First-principles data

SrCaZnAs2 (space group Cmc2_1); PBEsol (remark: without LO-TO splitting); highest zone-center phonon: 256 cm⁻¹
B2 RuAl (space group Pm-3m), -1.5% uniaxial strain along [111]; PBEsol (remark: without LO-TO splitting); highest zone-center phonon: 344 cm⁻¹